Simulation summary

compound, system, theory, remark, result
bare GaAs(110), "Ta atom (bonded to 5 N, and to As of the surface) of intact adsorbed Ta(NMe2)5, coverage 0.74 per nm²", HSE06 ΔSCF on r2SCAN+rVV10 geometries, not checked against measurements; less sure for a transition metal in a compound, chemical shift of the Ta 4f7/2 binding energy relative to Ta bonded to 5 N in gaseous Ta(NMe2)5 0.27 eV
distorted cubic TaN(100) without adsorbates, "surface Ta atom (bonded to 5 N, and to N of the adsorbate; 0.3 Å below the adsorbate-free surface's top heavy atom; Ta-N 2.08 to 2.45 Å, Ta-adsorbate N 1.93 Å) beside reacted W(NtBu)2(NMe2)2 (split into C10H24N3W (on N and Ta) and C2H6N (on Ta)), at a coverage of 0.65/nm²", RPBE ΔSCF on r2SCAN+rVV10 geometries, "its lab check passed, but had no case like this; the thin slab distorts; the surface is metastable, as it has a lower form; the slab is probably too thin, so it may be 0.4 eV off; other products may be lower", E_B(Ta 4f7/2) − E_B(substrate Ta 4f7/2) 0.48 eV
clean Ir(111) surface, "Ta atom (bonded to 5 F, and to Ir of the surface) of intact adsorbed TaF5, at a coverage of 0.98/nm²", RPBE ΔSCF on r2SCAN+rVV10 geometries, not checked against measurements; less sure for a transition metal in a compound, work-function-corrected Ta 4f7/2 binding energy shift vs. Ta with 5 bonded F neighbours in TaF5 vapour (Φ of the adsorbate-free surface added) -4.20 eV
hydroxylated α-Al2O3(0001) (15.3 bridging OH/nm²), "Ta atom (bonded to 4 N, and to O of the surface) of intact adsorbed Ta(NtBu)(NMe2)3, at a coverage of 0.73/nm²", PBEsol ΔSCF on r2SCAN+rVV10 geometries, not checked against measurements; less sure for a transition metal in a compound, core-level Ta 4f7/2 binding-energy shift (relative to Ta bonded to 4 N in gaseous Ta(NtBu)(NMe2)3) -0.53 eV
bare (-111) surface of monoclinic HfO2, "Ta atom (in C8H24N4Ta; bonded to 4 N, and to 2 O of the surface) of the adsorbed product of the step Ta(NMe2)5 → Ta(NMe2)4* + NMe2*, at a coverage of 0.76/nm²", HSE06 ΔSCF on r2SCAN+rVV10 geometries, "not checked against measurements; the product may have lower forms; less sure, as electrons probably drifted into a level that the hole pulls down; less sure for a transition metal in a compound", chemical shift of the Ta 4f7/2 binding energy relative to Ta bonded to 5 N in gaseous Ta(NMe2)5 1.51 eV